First-principles data

## one P atom on free-standing monolayer h-BN, single B vacancy with 3 rim atoms replaced by O, saddle-point configuration for penetration
r2SCAN+rVV10 results
remark: bonds of the sheet break open
host-sheet strain energy E_strain: 6.24 eV
total magnetic moment: 1 Bohr magnetons

## lone Ta atom on unsupported monolayer 1H-MoS2 with one S vacancy on the upper face, under 6% in-plane biaxial tension, transition-state structure for through-plane migration across the sheet
r2SCAN+rVV10 results
energy required to deform the sheet: 1.30 eV

## single P atom on a freestanding 1H-WS2 monolayer with one S vacancy in the top surface, saddle-point configuration for penetration
r2SCAN+rVV10 results
remark: bonds of the sheet break open; new bonds form within the sheet; a lower path may be missing
host-sheet strain energy E_strain: 5.96 eV
total magnetic moment: 1 Bohr magnetons

## one Cs atom on free-standing pristine monolayer 1T-PtS2, at the transition state for passing through
r2SCAN+rVV10 results
energy required to deform the sheet: 8.84 eV

## single Zr atom on unsupported 1H-phase MoSe2 monolayer with a pore left by removing one Mo and its full shell of six Se, transition-state structure for through-plane migration across the sheet
r2SCAN+rVV10 results
energy required to deform the sheet: 2.60 eV